DFT results

- the gas-phase ion-pair formation e⁻ + AlCl(OH2) → Al(OH2)⁺ + Cl⁻ + e⁻: ωB97M-V//ωB97X-D3(BJ) (remark: not checked against measurements) Eth (thermochemical, 0 K) 6.54 eV
- HfO2 (hafnium(IV) oxide) (Pca21), Re_Hf defect, Δμi = 0 for all elements, relative to the elemental phases: HSE06 (remark: a hybrid suits this metal reservoir poorly; not checked against measurements) formation energy in the -1 charge state with the Fermi level at the valence band maximum 12.24 eV, formation energy in the -2 charge state with the Fermi level at the valence band maximum 17.15 eV, formation energy in the -3 charge state with the Fermi level at the valence band maximum 22.13 eV
- isolated neutral N–Ne atom pair, state: lowest found, energy reference: free atoms: scalar-relativistic MP2 (remark: not checked against measurements) interatomic potential energy U(r) at r = 2.2 Å 0.274 eV, interatomic potential energy U(r) at r = 2.4 Å 0.116 eV, interatomic potential energy U(r) at r = 2.6 Å 0.046 eV
- charge-compensated Ba-doped tetragonal ZrO2 (P42/nmc) with Ba on 3.12% of cation sites and vacancies on 1.56% of O sites, film constrained in plane to the (001) net of the polar phase, biaxially strained by -1%, own lowest-energy orientation, alloy modeled by one Zr31BaO63 SQS: LDA (remark: not checked against measurements) pseudocubic short-axis length 4.967 angstrom, median of the three pseudocubic lattice parameters 5.075 angstrom, longest pseudocubic lattice constant 5.180 angstrom
- gas-phase ion-pair formation e⁻ + SnMe3(O2CH) → SnMe2(O2CH)⁺ + CH3⁻ + e⁻: B2GP-PLYP-D3(BJ)//ωB97X-D3(BJ) (remark: not checked against measurements) Eth (thermochemical, 0 K) 9.12 eV
- Mo3Al (Pm-3n), Ru on Al's site: RPBE + defect scattering theory (remark: not checked against measurements) specific residual resistivity (dilute limit) 60.6 μΩ cm per at.%
- YF3 surface with (010) orientation, ligand transfer F* + AlCl(CH3)2 → CH3* + AlFCl(CH3), which hands CH3 to a top Y atom (originally bonded to 8 F), in-plane supercell area: 1.66 nm2: r²SCAN+rVV10 transition-state Bader charge of the reacting Y atom 2.34 e, transition-state Bader charge of the reacting F atom -0.87 e, transition-state Bader charge of the reacting Al atom 2.50 e, transition-state Bader charge of the reacting C atom -0.47 e
- Cr dopant on the Al sublattice at the (11-20)-plane 180° domain wall in wurtzite AlN, armchair inversion domain boundary, charge state 0, one defect per 107 Å² of wall area: LDA on r²SCAN+rVV10 geometries (remark: not checked against measurements; one structure has almost no gap) defect–domain-wall binding energy (positive = attractive) 0.236 eV, unsigned energy difference of the defect between the two domains 0.001 eV